{"compound": "gaseous SnMe3(OSiH3)⁺", "system": "doublet, cation of: trimethyl(siloxo)tin", "method": "ωB97X-D3(BJ)", "minimum Sn–C distance between central atom and ligand [Å]": 2.098, "center-to-ligand d_max(Sn–C) [Å]": 2.484, "interatomic distance d(Sn-O) [Å]": 1.912, "narrowest C–Sn–C angle [degrees]": 99, "largest C–Sn–C bond angle [degrees]": 133, "C-Sn-O bond angle (min.) [degrees]": 92}
{"compound": "gaseous SnMe3(NHMe)⁻", "system": "doublet, anion of: trimethyl(methylamido)tin", "method": "ωB97X-D3(BJ)", "remark": "the ion is at best metastable", "minimum Sn–C distance between central atom and ligand [Å]": 2.184, "center-to-ligand d_max(Sn–C) [Å]": 2.280, "interatomic distance d(Sn-N) [Å]": 2.223, "narrowest C–Sn–C angle [degrees]": 95, "largest C–Sn–C bond angle [degrees]": 102, "C-Sn-N bond angle (min.) [degrees]": 92}
{"compound": "gaseous SnMe3(GeH3)⁻", "system": "doublet, anion of: (germyl)trimethyltin", "method": "ωB97X-D3(BJ)", "remark": "the ion is at best metastable", "minimum Sn–C distance between central atom and ligand [Å]": 2.186, "center-to-ligand d_max(Sn–C) [Å]": 2.247, "interatomic distance d(Sn-Ge) [Å]": 2.807, "narrowest C–Sn–C angle [degrees]": 97, "largest C–Sn–C bond angle [degrees]": 100, "C-Sn-Ge bond angle (min.) [degrees]": 98}
{"compound": "gaseous [SnEt2]2", "method": "PBE0-D3(BJ)", "shortest Sn-C bond length (center to ligand) [Å]": 2.181, "d_max(Sn-C), center to ligand [Å]": 2.211, "IAO partial charge of the central Sn atom [e]": 0.32, "QTAIM charge on the central Sn [e]": 0.54, "intramolecular distance between the two central atoms [Å]": 2.876}
{"compound": "gaseous SnMe3(OSiMe3)⁻", "system": "doublet, anion of: trimethyl(trimethylsiloxo)tin", "method": "ωB97X-D3(BJ)", "remark": "the ion is at best metastable", "minimum Sn–C distance between central atom and ligand [Å]": 2.170, "center-to-ligand d_max(Sn–C) [Å]": 2.276, "interatomic distance d(Sn-O) [Å]": 2.203, "narrowest C–Sn–C angle [degrees]": 97, "largest C–Sn–C bond angle [degrees]": 103, "C-Sn-O bond angle (min.) [degrees]": 90}